| Crystal | Space group | Method | Onset of direct absorption at 1 per μm [eV] | Computed onset above band gap [eV] | Onset of direct absorption at 10 per μm [eV] | Direct absorption at 589 nm [per μm] | Efficiency of an ideal solar cell 0.5 μm thick by direct absorption [%] |
|---|---|---|---|---|---|---|---|
| lithium beryllium phosphate | R3, no. 146 | r²SCAN shifted to the HSE06 gap | 9.00 | 0.71 | 9.87 | 0.00 | 0.0 |
| CaBi2O4 | Cm, no. 8 | r²SCAN shifted to the HSE06 gap | 3.12 | 0.38 | 3.57 | 0.00 | 3.7 |